Simulation summary

When trigonal Ag2Mo3O9 in P-3m1, trigonal is calculated with r²SCAN, with independent particles, the k_film(365 nm) is 1.10 and the refractive index n of the film at 365 nm is 2.62.